Calculated properties

amorphous SiO₂ with 4.1 OH/nm², H2 adsorbed on a full inhibitor layer of 1,2,4-triazole (bound by triazole + OH* → C2H2N3* + H2O; 3.4 per nm²), slab cell with a surface area of 1.45 nm²
functional: transition-state theory on ωB97M-V//r2SCAN+rVV10
remark: r2SCAN+rVV10 missed its lab check on layers' densities and losses; one patch of a glass that a learned potential made; the slab has a lower form
log10 of the rate constant of molecular desorption in s⁻¹ (450 °C): 13.2